Compound & System & Functional & Remark & Substitution energy E$_{sub}$ with BH$_3$ gas minus 3/2 H$_2$ as the B reservoir and solid Rh as the Rh reservoir [eV] & E$_{seg}$ (vs. equivalent site 4.5 Å deep, negative when this site is preferred) [eV] \\
\hline
single B impurity on a lattice site in the uppermost plane of the stepped (211) surface of Rh & B moves off-site on relaxation & BEEF-vdW on rescaled rev-vdW-DF2 geometries & the same calculation in rev-vdW-DF2 missed its lab check on pure metals & -1.41 & -1.68 \\